crystal, system, theory, remark, result
interstitial O in a non-crystalline In-Ga-Zn mixed oxide (In:Ga:Zn = 1:1:2 by moles of metal), "peroxide-type site, coordination in charge state 0: O_a (Ga 1.96 Å, Zn 2.06 Å), O_b (Ga 1.88 Å, Zn 1.93 Å)", DD-PBE0, "a learned potential made the glass; not checked against measurements, and a related check on crystals missed; a single hole may be bound too weakly; one site in one model", transition level below conduction band (0/-1) 1.56 eV; transition level below conduction band (-1/-2) 2.08 eV; transition level above valence band (0/-1) 1.85 eV; transition level above valence band (-1/-2) 1.33 eV
substitutional fluorine impurity (F_O) in amorphous In-Ga-Zn-O of composition In:Ga:Zn = 3:2:1, "parent site O, CN = 3: Zn (2.01 Å), In (2.04 Å), In (2.10 Å)", HSE06, a learned potential made the glass; not checked against measurements; one site in one model, transition level below conduction band (+1/-1) -0.70 eV
interstitial O in a-InGaZnO4 at a reduced density of 5.53 g/cm³, "at a site where it rests at charge 0 as a peroxide ion, with O bonded to Zn at 2.00 Å, Ga at 2.05 Å, In at 2.38 Å, and O bonded to Zn at 1.97 Å, Zn at 2.11 Å", HSE06 (relaxed in HSE06), "a learned potential made the glass; not checked against measurements, and a related check on crystals missed; the RPA puts such levels lower in energy; one site in one model; includes a lasting rearrangement of the glass", transition level below conduction band (0/-2) 1.10 eV
N_O defect in a-In-Zn-O (In/Zn = 1/5), site average, DD-PBE0, "a learned potential made the glass; not checked against measurements, and a related check on crystals missed", transition level below conduction band (+1/-1) 0.91 eV; transition level above valence band (+1/-1) 1.86 eV
interstitial molecular O2 in amorphous In-Ga-Zn-O with In:Ga:Zn of 10:1:1, "adjacent to a void, where the 0 charge state is a spin-triplet O2 molecule with one O coordinated to In at 2.64 Å and the other to no cation", r2SCAN, "a learned potential made the glass; not checked against measurements, and a related check on crystals missed; one site in one model; includes a lasting rearrangement of the glass", transition level below conduction band (0/-2) 0.37 eV; transition level below conduction band (-1/-2) 0.46 eV
substitutional fluorine impurity (F_O) in amorphous In-Ga-Zn-O of composition In:Ga:Zn = 2:2:1, "parent site O, CN = 3: Ga (1.79 Å), In (2.10 Å), In (2.12 Å)", HSE06 (relaxed in HSE06), a learned potential made the glass; not checked against measurements; one site in one model, transition level below conduction band (+1/-1) -0.57 eV
substitutional nitrogen impurity (N_O) in amorphous In-Ga-Zn-O of composition In:Ga:Zn = 1:2:1, "fourfold O site in the pristine host, with Zn at 1.99 Å, In at 2.16 and 2.23 Å, and Ga at 2.18 Å", DD-PBE0, "a learned potential made the glass; not checked against measurements, and a related check on crystals missed; one site in one model", transition level below conduction band (+1/-1) 1.79 eV; transition level above valence band (+1/-1) 2.01 eV
N on O's site in amorphous In-Zn oxide (In:Zn = 1:2), "at an O site originally bonded to Zn at 1.88 Å, In at 2.03 Å, In at 2.05 Å", HISS, "a learned potential made the glass; not checked against measurements, and a related check on crystals missed; a single hole may be bound too weakly; one site in one model", transition level below conduction band (+1/0) 1.26 eV; transition level below conduction band (0/-1) 0.86 eV; transition level above valence band (+1/0) 1.65 eV; transition level above valence band (0/-1) 2.05 eV
O vacancy in amorphous In–Ga–Zn–O with a cation ratio In:Ga:Zn of 2:1:3, S6 (162-atom structural model), HSE06 (relaxed in HSE06), a learned potential made the glass; not checked against measurements; the RPA puts such levels lower in energy, "transition level below conduction band (+2/0, between each charge's most stable site) -0.41 eV"
a-In-Ga-O (In:Ga = 1:2) containing an H_i defect, S4 (180-atom structural model), HISS, a learned potential made the glass; not checked against measurements, "transition level below conduction band (+1/-1, between each charge's most stable site, counting only the hydride at -1) -0.41 eV; transition level below conduction band (+1/-1, between each charge's most stable site) -0.31 eV"
+2 charged peroxide defect (self-trapped holes) in amorphous indium gallium zinc oxide (In:Ga:Zn = 2:1:1), "on atoms no more than a few Å from an O site at the VB top that originally had 1.94 Å Ga–O, 1.95 Å Zn–O and 2.06 Å In–O bonds", HSE06, "a learned potential made the glass; not checked against measurements, and a related check on crystals missed; one site in one model", transition level below conduction band (+2/0) 1.37 eV; transition level above valence band (+2/0) 1.08 eV
O vacancy capturing one H in amorphous In-Ga-O (In:Ga = 1:5), averaged over 9 sites with neighbourhood 1 In + 2 Ga, HSE06, "a learned potential made the glass; not checked against measurements; the RPA puts such levels lower in energy; some of its traps are shallow in r2SCAN, and may ionise in a larger cell", "transition level below conduction band (+1/-1) -0.26 eV; transition level below conduction band (+1/-1, after any downhill hop at each charge) -0.42 eV"
substitutional nitrogen impurity (N_O) in amorphous In-Ga-Zn-O of composition In:Ga:Zn = 4:1:1, "first coordination shell of the O site before defect formation: Ga 1.98 Å, Zn 2.05 Å, In 2.11 Å, In 2.21 Å", r2SCAN, "a learned potential made the glass; not checked against measurements, and a related check on crystals missed; a single hole may be bound too weakly; one site in one model; may include the glass's own relaxation", transition level below conduction band (0/-1) 0.65 eV; transition level above valence band (0/-1) 0.63 eV
a-Ga-Zn-O (Ga:Zn = 1:2) containing an O_i defect, "at a site where it rests at charge 0 as a peroxide ion, with O bonded to Zn at 1.97 Å, Zn at 2.04 Å, Zn at 2.20 Å, and O bonded to Zn at 2.01 Å, Ga at 2.20 Å, Zn at 2.50 Å", r2SCAN, "a learned potential made the glass; not checked against measurements, and a related check on crystals missed; a single hole may be bound too weakly; one site in one model; includes a lasting rearrangement of the glass", transition level below conduction band (-1/-2) 0.86 eV; transition level above valence band (-1/-2) 0.68 eV
interstitially incorporated O2 molecule in amorphous indium-gallium oxide (In:Ga molar ratio of 2:1), "adjacent to a void, where the 0 charge state is a spin-triplet O2 molecule with one O coordinated to In at 2.46 Å and the other to no cation", HSE06 (relaxed in HSE06), "a learned potential made the glass; not checked against measurements, and a related check on crystals missed; one site in one model", transition level below conduction band (0/-2) 1.10 eV; transition level below conduction band (0/-1) 1.40 eV; transition level below conduction band (-1/-2) 0.81 eV
a-Ga-Zn-O (Ga:Zn = 5:1) containing an O_i defect, "at a site where it rests at charge 0 as a peroxide ion, with O bonded to Ga at 1.89 Å, and O bonded to Ga at 1.93 Å, Ga at 1.96 Å", DD-PBE0, "a learned potential made the glass; not checked against measurements, and a related check on crystals missed; a single hole may be bound too weakly; one site in one model", transition level below conduction band (0/-1) 1.28 eV; transition level below conduction band (-1/-2) 2.44 eV; transition level above valence band (0/-1) 3.37 eV; transition level above valence band (-1/-2) 2.20 eV